Calculations on Sn on Ga's site with added F near the interface of amorphous SiO2 on amorphous InGaZnO4 (model 2) (2.5 Å into the amorphous InGaZnO4 from interface 1) with HISS (remark: one site in one model; shallow levels aren't counted; includes a wider rearrangement of the stack; its depth differs with its charge) yield a stable charge state at the a-InGaZnO₄ VBM of 2 e and an equilibrium charge state at E_F = E_C in a-InGaZnO₄ of 0.00 e.
Calculations on O vacancy with added S near the amorphous Al₂O₃/amorphous InGaZnO₄ interface (d_int = 0.7 Å (in a-InGaZnO₄, from interface #2)) with HISS (remark: one site in one model; shallow levels aren't counted; includes a wider rearrangement of the stack) yield a stable charge state at the a-InGaZnO₄ VBM of 4 e and an equilibrium charge state at E_F = E_C in a-InGaZnO₄ of 0.00 e.
Calculations on interstitial oxygen near the interface between amorphous HfO₂ and the underlying amorphous InGaZnO₄ (0.5 Å into the amorphous HfO2 from interface 1, bonded to 1 O + 1 Zn at charge +2, bonded to 1 Hf + 1 In + 1 Zn at charge -2) with HSE (remark: one site in one model; shallow levels aren't counted; includes a wider rearrangement of the stack; the defect moves or rebonds away from this site; a broken-symmetry spin state; its depth differs with its charge) yield a stable charge state at the a-InGaZnO₄ VBM of 2 e and an equilibrium charge state at E_F = E_C in a-InGaZnO₄ of -2 e.